DFT results

- SbSBr [Pnma]: an optimally tuned hybrid with spin-orbit coupling calculated E_g 2.44 eV; vs expt.: band gap 2.2 eV (single crystal, photoconductivity spectrum)
- Sc4NbGe3 [I4/mcm], (100) surface: LDA surface energy 1.82 J m⁻²
- ZnMoTeO6 [P21212], (001) surface: r2SCAN+D4 surface energy 0.24 J m⁻²
- Mn5RuN2 [Cmmm], (010) surface, sites: 1: RPA, on RPBE's structures H adsorption energy (RPA) 0.20 eV, N adsorption energy (RPA) -0.14 eV, RPA adsorption energy difference ΔE_H* − ΔE_N* 0.33 eV
- rhombohedral RbBiO3 [R-3]: r²SCAN magnetic moment per atom 0.00 μ_B/atom
- hexagonal NaCaSb [P-62m]: r2SCAN+rVV10 magnetic moment per atom 0.00 μ_B/atom
- triclinic LaAgBi10Ta4O28 [P1]: r²SCAN K_0 103 GPa
- orthorhombic RaSi2O5 [Pnma]: HSE calculated E_g^dir 6.45 eV, calculated band-gap energy (incl. SOC) 6.27 eV, crystallographic density D_x 4.71 g cm⁻³, energy above the convex hull of competing phases -7 meV atom⁻¹
- monoclinic Mo2P(011) surface [P21/m]: RPBE (remark: on (011), next to Mo) RPBE energy barrier for dissociative chemisorption of N2(g) 1.03 eV, RPBE energy barrier for N2 dissociation from the molecularly adsorbed state 1.78 eV, N2 dissociation TS energy (RPBE) 1.03 eV, dissociative chemisorption energy of N2 with fragments on neighbouring sites at the RPBE level -0.09 eV
- tetragonal Sc2Si [I4/mcm]: r²SCAN (remark: the magnetic order is undecided) magnetic moment per atom 0.60 μ_B/atom
- monoclinic CeMgZr3N6(10-1) surface [P21/m]: r²SCAN surface energy 1.61 J m⁻²
- rhombohedral Zn3In2O6 [R3m]: r²SCAN magnetic moment per atom 0.00 μ_B/atom
- tetragonal HfGe2(001) surface [P4/nmm]: r²SCAN vacuum work function 4.33 eV
- tetragonal VFe5CoPd [P4/mmm]: r²SCAN heat of formation -0.10 eV per atom
- PoS [Cccm]: r2SCAN+rVV10 shear modulus of elasticity 16 GPa, modulus of elasticity in tension 42 GPa
- orthorhombic YNi4Si(131) surface [Cmmm], NSP calculation: r²SCAN surface energy 1.99 J m⁻²